Simulation summary

Calculations on the (10-10) surface plane of ordered YPt2In0.5Al0.5 (space group P-3m1) (3.8 Å slab) with DFT-PBEsol yield an E_vac − EF of 3.70 eV.
With MGGAC, we obtain for the (100) surface plane of TaAsTe (space group Immm) (7.1 Å slab) an E_vac − EF of 5.19 eV.
Calculations on the (100) surface plane of HoSF (space group P4/nmm) (5.6 Å slab) with DFT-PBEsol yield an E_vac − EF of 5.43 eV.
With r2SCAN+rVV10, we obtain for the (110) surface plane of Hf6N5 (space group C2/m) (13.7 Å slab) an E_vac − EF of 3.73 eV.
Calculations on the (110) surface plane of SrCaPdGa (space group Amm2) (10.7 Å slab) with DFT-HSE06 yield an E_vac − EF of 3.02 eV.
Calculations on the (11-20) surface of CoAuIn (space group P3m1) (8.9 Å film) with DFT-HSE06 yield an E_vac − EF of 4.44 eV.
Calculations on the (100) surface of SrPtAgGa2 (space group P4/nmm) (4.4 Å film) with HSE12s yield an E_vac − EF of 3.23 eV.
With DFT-r2SCAN, we obtain for the (100) surface plane of YNi2SiP (space group I4mm) (5.8 Å slab) an E_vac − EF of 4.18 eV.